## rutile titanium(IV) oxide, Co at the Ti position, charge +2, spin 3/2, about Cs symmetry, nucleus: Ti with 6 O at 1.82 to 2.17 Å, 2.17 Å from the atom with the most spin
HSE06 hybrid DFT results
remark: not checked against measurements; a lower, rearranged state exists
C$_{Q}$(⁴⁷Ti): 23.3 MHz
asymmetry parameter η: 0.51